Simulation summary

the reaction Al(CH3)3Cl* + MoCl4* → Al(CH3)2Cl* + Mo(CH3)Cl4* on Mo(111) was studied in optB88-vdW//rev-vdW-DF2 (remark: the same calculation in rev-vdW-DF2 missed its lab check; the path may rise further; the barrier may be far too high, as the path may not begin at the reactant's lowest pose; only an estimate, as no saddle converged; further bonds break past the saddle), where its activation barrier from the separately adsorbed reactants equals 0.50 eV. Within r2SCAN+rVV10//rev-vdW-DF2, the step in which adsorbed HfNCl3 and adsorbed H react to give adsorbed HfNCl2 and adsorbed HCl on Hf/N-terminated HfN(100) (remark: the same calculation in rev-vdW-DF2 missed its lab check; freeing the products takes more than this barrier; a much lower path may exist; the path's real top is probably higher; only an estimate, as no saddle converged; a reactant or product has no intact minimum) is found to have an activation barrier from the separately adsorbed reactants of 3.13 eV. Within rev-vdW-DF2, acac* + CH3OH* → Hacac* + CH3O* on Rh(100) (Hacac: acetylacetone (enol), acac: acetylacetonate) (remark: this method missed its lab check; close to its periodic image, so may depend on the cell's size; a lower minimum lies just before the saddle) is found to have an activation barrier from the separately adsorbed reactants of 0.04 eV. acac* + H2O2* → Hacac* + OOH* on Cu(111) (Hacac: acetylacetone (enol), acac: acetylacetonate) was studied in optB88-vdW//rev-vdW-DF2 (remark: the same calculation in rev-vdW-DF2 missed its lab check; a lower minimum lies just before the saddle; the top lies below the separated reactants or products), where its activation barrier from the separately adsorbed reactants equals -0.21 eV. Within RPBE//rev-vdW-DF2, the reaction MoCl5* + H* → MoCl4* + HCl* on Mo/Si-terminated tetragonal MoSi2(110) (remark: the saddle is only one stage's, and another may be higher; DFT didn't follow the whole path) is found to have an activation barrier from the separately adsorbed reactants of 1.75 eV. the reaction Ir(cod)(Cp)* + O* → Ir(cyclo[CCH2CH2CHCHCH2CH2CH])(Cp)* + OH* on Ir(211) precovered with 7.7 O per nm² (1.82 nm² cell, cod: 1,5-cyclooctadiene) was studied in r2SCAN+rVV10//rev-vdW-DF2 (remark: the same calculation in rev-vdW-DF2 missed its lab check on clean surfaces' barriers), where its activation barrier from the separately adsorbed reactants equals 1.00 eV. the reaction RuHCl3* + H* → RuCl3* + H2* on Al/Ru-terminated RuAl(110) was studied in rev-vdW-DF2 (remark: this method missed its lab check; the path's real top is probably higher; probably too high; only an estimate, as no saddle converged), where its activation barrier from the separately adsorbed reactants equals 0.89 eV. Within rev-vdW-DF2, the reaction Ni(tmeda)Cl2* + AlI3* → Ni(tmeda)Cl* + AlClI3* on Al-terminated NiAl(100) (tmeda: tetramethylethylenediamine) (remark: this method missed its lab check; the barrier may be far too high, as the path may not begin at the reactant's lowest pose; only an estimate, as no saddle converged; further bonds break past the saddle) is found to have an activation barrier from the separately adsorbed reactants of 0.51 eV. Within RPBE//rev-vdW-DF2, the elementary step NH3(ads) + Br(ads) → NH2(ads) + HBr(ads) on the Si-terminated (110) surface of Mo5Si3 is found to have an activation barrier from the separately adsorbed reactants of 1.55 eV. Within r2SCAN+rVV10//rev-vdW-DF2, the reaction Ni(CH3)Cl* + H* → NiCl* + CH4* on Al-terminated Ni2Al3(10-11) (remark: the same calculation in rev-vdW-DF2 missed its lab check; the saddle is only one stage's, and another may be higher; DFT didn't follow the whole path) is found to have an activation barrier from the separately adsorbed reactants of 1.22 eV. Within rev-vdW-DF2, the reaction AlCl* + H* → Al* + HCl* on Al/Cu-terminated θ-CuAl2(101) (remark: this method missed its lab check) is found to have an activation barrier from the separately adsorbed reactants of 1.67 eV. Within rev-vdW-DF2, ZnF* + H* → Zn* + HF* on the Pt(111) surface (remark: this method missed its lab check; the path's real top is probably higher; only an estimate, as no saddle converged; the top lies below the separated reactants or products) is found to have an activation barrier from the separately adsorbed reactants of 0.61 eV. the reaction Ti(N(CH3)2)4* + H* → Ti(N(CH3)2)3* + HN(CH3)2* on Si-terminated C54-TiSi2(111) precovered with 13.2 H per nm² (slab area 1.82 × 10⁻¹⁴ cm² per cell) was studied in rev-vdW-DF2 (remark: this method missed its lab check on clean surfaces' barriers; the surface itself rearranges; the layer rearranges into a lower form than its reference; the layer has a lower arrangement that the search missed; the search may have missed a lower arrangement of the layer; may include a further rebuilding of the surface), where its activation barrier from the separately adsorbed reactants equals 1.92 eV. Within r2SCAN+rVV10//rev-vdW-DF2, the Co(CH2CHCH2)(CO)3 + H → Co(CO)3 + CH3CHCH2 reaction with all species adsorbed on Co(0001) (remark: the same calculation in rev-vdW-DF2 missed its lab check; a ligand is bound by another atom than usual; its magnetic state may differ from rev-vdW-DF2's) is found to have an activation barrier from the separately adsorbed reactants of 1.15 eV. Within optB88-vdW//rev-vdW-DF2, the reaction ZrF4* + AlH2* → AlH2F* + ZrF3* on Al-terminated D023-ZrAl3(110) (remark: the same calculation in rev-vdW-DF2 missed its lab check) is found to have an activation barrier from the separately adsorbed reactants of 0.76 eV. the reaction TiCpCl3* + H* → TiCl3* + CpH* on Al-terminated Al3Ti(110) precovered with 17.1 H per nm² (slab area 1.4 × 10⁻¹⁴ cm² per cell) was studied in r2SCAN+rVV10//rev-vdW-DF2 (remark: the same calculation in rev-vdW-DF2 missed its lab check on clean surfaces' barriers; the layer rearranges into a higher form than its reference, and a lower one may exist; the barrier may be too high, as the path starts above the reactants' lowest state; the search may have missed a lower arrangement of the layer; a lower path, on which other bonds change too, may exist; the path may rise further; only an estimate, as no saddle converged), where its activation barrier from the separately adsorbed reactants equals 3.99 eV. the reaction Cu(CH3CH(CH2)CH3)* + H* → Cu* + CH3CH(CH3)CH3* on Al/Cu-terminated η2-CuAl(001) (axes b < c < a) was studied in rev-vdW-DF2 (remark: this method missed its lab check; a lower minimum lies just before the saddle), where its activation barrier from the separately adsorbed reactants equals 1.09 eV. the reaction Ru(cymene)(chd)* + O* → Ru(cymene)* + cyclo[CH(O)CH2CH2CHCHCH]* on Ru(10-15) (chd: 1,3-cyclohexadiene, cymene: p-cymene) was studied in optB88-vdW//rev-vdW-DF2 (remark: the same calculation in rev-vdW-DF2 missed its lab check; an adsorbate's ring lies on the surface, and has nearly left its metal; the barrier may be far too high, as the path may not begin at the reactant's lowest pose; only an estimate, as no saddle converged), where its activation barrier from the separately adsorbed reactants equals 1.45 eV. Within r2SCAN+rVV10//rev-vdW-DF2, the reaction Si2H6* + Cl* → SiH3SiH2* + HCl* on Si-terminated PtSi(011) (axes b < a < c) precovered with 6.3 Cl per nm² (slab area 1.58 × 10⁻¹⁴ cm² per cell) (remark: the same calculation in rev-vdW-DF2 missed its lab check on clean surfaces' barriers; the layer rearranges into a higher form than its reference, and a lower one may exist; the barrier may be too high, as the path starts above the reactants' lowest state; the surface itself rearranges) is found to have an activation barrier from the separately adsorbed reactants of 1.66 eV. Ni(CH2CHCH2)2* + H* → Ni(CH2CHCH2)* + CH3CHCH2* on Si-terminated NiSi2(111) with a H precoverage of 7.8 per nm² (slab area 1.15 × 10⁻¹⁴ cm² per cell) was studied in r2SCAN+rVV10//rev-vdW-DF2 (remark: the same calculation in rev-vdW-DF2 missed its lab check on clean surfaces' barriers; the layer rearranges into a higher form than its reference, and a lower one may exist; the barrier may be too low, as DFT didn't follow the whole path; DFT didn't follow the whole path), where its activation barrier from the separately adsorbed reactants equals 0.47 eV.